At the DFT-HSE06 level, ZrGeO4 [I41/a] shows a calculated lowest direct bandgap of 5.93 eV and a calculated fundamental gap including spin–orbit effects of 5.77 eV.
At the DFT-HSE06 level, CsNdSe2 [R-3m] (remark: 4f levels left out) shows a calculated lowest direct bandgap of 3.15 eV and a calculated fundamental gap including spin–orbit effects of 2.41 eV.